Simulation summary

tetragonal intermetallic MgRh2Ga [P4/mmm]
functional: r2SCAN
average volume per atom: 14.1 Å³/atom

Sc6AgIn5 [P2/m]
functional: r2SCAN
average volume per atom: 22.0 Å³/atom

SrScAg2 [P4/mmm]
functional: r2SCAN
average volume per atom: 24.2 Å³/atom

orthorhombic intermetallic YFe5Al [Pnma]
functional: r2SCAN
average volume per atom: 14.7 Å³/atom